Computed values

With LDA, we obtain for the (010) facet of CoTiAs [Pnma] (thickness t = 7.3 Å) a mean density of states in a window of roughly ±0.2 eV centred on E_F of 0.863 states/eV per atom. Calculations on the (11-20) facet of GaZn2Au2Sc [P-3m1] (thickness t = 4.5 Å) with HSE06 yield a mean density of states in a window of roughly ±0.2 eV centred on E_F of 0.283 states/eV per atom. Calculations on the (110) facet of LaCaS2 [P4/mmm] (thickness t = 17.2 Å) with PBEsol yield a mean density of states in a window of roughly ±0.2 eV centred on E_F of 0.308 states/eV per atom. With r2SCAN, we obtain for the (010) facet of Sn3HgSbAs [P21/m] (thickness t = 8.2 Å) a mean density of states in a window of roughly ±0.2 eV centred on E_F of 0.316 states/eV per atom. With r2SCAN, we obtain for Hf3ZrBi2P2 [P3m1] a mean density of states in a window of roughly ±0.2 eV centred on E_F of 0.256 states/eV per atom. Calculations on the (001) surface of HfCoSi2 [Cmcm] (3.9 Å film) with HSE06 (remark: doubtful) yield a mean density of states in a window of roughly ±0.2 eV centred on E_F of 0.517 states/eV per atom. With r2SCAN, we obtain for the (11-20) facet of AlCr2C [R3m] (thickness t = 8.4 Å) (remark: doubtful) a mean density of states in a window of roughly ±0.2 eV centred on E_F of 0.452 states/eV per atom, a spin polarisation near the Fermi level of 31.72 % and a largest local magnetic moment (spin contribution) of 2.589 Bohr magnetons. Calculations on L10 RhV with r2SCAN+rVV10 yield a mean density of states in a window of roughly ±0.2 eV centred on E_F of 1.015 states/eV per atom and a mean magnitude of the group velocity on the Fermi surface of 4.659 10⁵ m/s. With PBEsol, we obtain for the (100) facet of Zn4Rh2Mg3 [C2/m] (thickness t = 8.3 Å) a mean density of states in a window of roughly ±0.2 eV centred on E_F of 0.343 states/eV per atom. With r2SCAN, we obtain for the (101) facet of PdRhLa4 [P4/mcc] (thickness t = 4.7 Å) a mean density of states in a window of roughly ±0.2 eV centred on E_F of 0.983 states/eV per atom. With r2SCAN, we obtain for the (001) surface of NiCu3 [Pmmn] (17.2 Å film) a mean density of states in a window of roughly ±0.2 eV centred on E_F of 0.428 states/eV per atom. Calculations on Sn2RuY [Cmcm] with HSE06 yield a mean density of states in a window of roughly ±0.2 eV centred on E_F of 0.307 states/eV per atom. Calculations on the (001) facet of Ir2Lu5 [C2/c] (thickness t = 10.4 Å) with r2SCAN+SOC yield a mean density of states in a window of roughly ±0.2 eV centred on E_F of 0.846 states/eV per atom. Calculations on the (100) surface of Ag2Al [C2/m] (19.8 Å film) with OFR2 yield a mean density of states in a window of roughly ±0.2 eV centred on E_F of 0.285 states/eV per atom. With r2SCAN+SOC, we obtain for the (110) surface of TaMo [Pmmm] (11.7 Å film) a mean density of states in a window of roughly ±0.2 eV centred on E_F of 0.705 states/eV per atom. With PBEsol, we obtain for Zn2Ca3Si4 [C2/m] a mean density of states in a window of roughly ±0.2 eV centred on E_F of 0.306 states/eV per atom. Calculations on the (110) surface of Sc4FeGa [C2/c] (12.5 Å film) with mBEEF yield a mean density of states in a window of roughly ±0.2 eV centred on E_F of 1.026 states/eV per atom. With PBEsol, we obtain for the (100) facet of Ni2LaSi2 [P4/nmm] (thickness t = 6.1 Å) a mean density of states in a window of roughly ±0.2 eV centred on E_F of 0.714 states/eV per atom. Calculations on the (110) facet of Ir5CrV4 [P4/mmm] (thickness t = 7.6 Å) with r2SCAN yield a mean density of states in a window of roughly ±0.2 eV centred on E_F of 1.151 states/eV per atom. Calculations on a sheet of V2Se [P4/nmm] (2 layers) with HISS+SOC yield a mean density of states in a window of roughly ±0.2 eV centred on E_F of 0.444 states/eV per atom. With PBEsol, we obtain for GaMn2Ge [I4mm] a mean density of states in a window of roughly ±0.2 eV centred on E_F of 0.651 states/eV per atom, a mean magnitude of the group velocity on the Fermi surface of 1.973 10⁵ m/s and a spin polarisation near the Fermi level of 4.54 %. With r2SCAN+SOC, we obtain for the (11-20) facet of GaZnSr [P63/mmc] (thickness t = 9.1 Å) (remark: doubtful) a mean density of states in a window of roughly ±0.2 eV centred on E_F of 0.895 states/eV per atom. With r2SCAN+SOC, we obtain for the (001) surface of MgAgF4 [P21/c] (13.5 Å film) a mean density of states in a window of roughly ±0.2 eV centred on E_F of 0.573 states/eV per atom. Calculations on the (001) facet of marcasite-type NiSe2 [Pnnm] (thickness t = 7.3 Å) with LDA yield a mean density of states in a window of roughly ±0.2 eV centred on E_F of 0.457 states/eV per atom. With PBEsol, we obtain for the (100) surface of Ag3Sn [I4/mmm] (4.2 Å film) (remark: doubtful: the k-mesh, or the interpolation on it, may be too coarse) a mean density of states in a window of roughly ±0.2 eV centred on E_F of 0.468 states/eV per atom. Calculations on NiFeTi4 [Cmmm] with HSE06 yield a mean density of states in a window of roughly ±0.2 eV centred on E_F of 0.640 states/eV per atom. With r2SCAN, we obtain for the (101) facet of Ga2Ir3Fe [P4/mmm] (thickness t = 11.4 Å) a mean density of states in a window of roughly ±0.2 eV centred on E_F of 0.398 states/eV per atom, a spin polarisation near the Fermi level of -14.00 % and a largest local magnetic moment (spin contribution) of 3.355 Bohr magnetons. Calculations on the (110) facet of AuRhMg2 [P4/mmm] (thickness t = 11.4 Å) with HISS+SOC yield a mean density of states in a window of roughly ±0.2 eV centred on E_F of 0.278 states/eV per atom. Calculations on the (100) surface of LaYBC2 [I4mm] (5.6 Å film) with HSE06 yield a mean density of states in a window of roughly ±0.2 eV centred on E_F of 0.497 states/eV per atom. Calculations on IrFe5 [Cmmm] with LDA yield a mean density of states in a window of roughly ±0.2 eV centred on E_F of 1.088 states/eV per atom, a spin polarisation near the Fermi level of 16.37 % and a largest local magnetic moment (spin contribution) of 2.360 Bohr magnetons. With r2SCAN, we obtain for the (001) facet of YSrO [C2/m] (thickness t = 7.8 Å) a mean density of states in a window of roughly ±0.2 eV centred on E_F of 0.743 states/eV per atom. Calculations on PtIrCaSi2 [P4/nmm] with r2SCAN+SOC yield a mean density of states in a window of roughly ±0.2 eV centred on E_F of 0.362 states/eV per atom.